Computed values

When monoclinic MgCdB4C4 in P2/m, no. 10 is calculated with r2SCAN meta-GGA (remark: doubtful: the cell and its end members may not have kept one structure), the ΔE_mix vs. Pnnm MgB2C2 and Pnnm CdB2C2 is 7.392 meV/atom.